Simulation summary

stibnite antimony(III) sulfide (Pnma), $\mathrm{Ag_{Sb}}$, at the 4c position, 6 × S at ⟨d⟩ = 2.84 Å; DD-RSH-CAM; d$_{NN}$(Ag–S) at q = +2: 2.42 Å; magnitude of the Ag displacement from its lattice site for defect charge +2: 0.93 Å; d$_{NN}$(Ag–S) at q = +1: 2.51 Å; magnitude of the Ag displacement from its lattice site for defect charge +1: 0.72 Å; d$_{NN}$(Ag–S) at q = 0: 2.64 Å; magnitude of the Ag displacement from its lattice site for defect charge 0: 0.93 Å
galena (lead sulphide) (Fm$\bar{3}$m), $\mathrm{Ag_{i}}$; r2SCAN+rVV10; d$_{NN}$(Ag–S) at q = +1: 2.60 Å